1. Na(111) (Im-3m)/Bi(0001) (R-3m) interface: r2SCAN+rVV10 work of separation 0.623 J/m², shortest distance across 3.08 Å, contact potential -1.45 eV